Simulation summary

## Si$_{0.5}$Ge$_{0.5}$(100)-(2×1) with the dangling bond of every dimer atom saturated by one H, surface Ge atom (bonded to 3 Ge, and to Ru of the adsorbate; 1.2 Å below the adsorbate-free surface's top heavy atom) beside reacted RuO4 (split into O3Ru (on Ge and Si) and O (on Si)), coverage = 0.82/nm2
r2SCAN ΔSCF on r2SCAN+rVV10 geometries results
remark: its lab check passed, but had no case like this; one random arrangement of the alloy; a 3p hole stands in for the 3d one; other products may be lower
core-level Ge 3d5/2 binding energy (from the vacuum level of the adsorbate-free surface, calibrated to one measured line): 33.93 eV
core-level Ge 3d5/2 binding-energy shift (relative to the substrate's own line): 0.29 eV
initial-state part of the Ge 3d5/2 shift (relative to the substrate's own line): 0.37 eV
final-state (screening) part of the Ge 3d5/2 shift (relative to the substrate's own line): -0.08 eV

## Ge(100)-(2×1):H,SH with one of each on every dimer and all SH along the same edge of the row, surface Ge atom (bonded to S and 3 Ge; 2.1 Å below the surface's top heavy atom; one of 4 alike)
r2SCAN ΔSCF on r2SCAN+rVV10 geometries results
remark: its lab check passed, but had no case like this; a 3p hole stands in for the 3d one
core-level Ge 3d5/2 binding energy (from the vacuum level, calibrated to one measured line): 34.52 eV
core-level Ge 3d5/2 binding-energy shift (relative to the substrate's own line): 0.36 eV
initial-state part of the Ge 3d5/2 shift (relative to the substrate's own line): 0.20 eV
final-state (screening) part of the Ge 3d5/2 shift (relative to the substrate's own line): 0.16 eV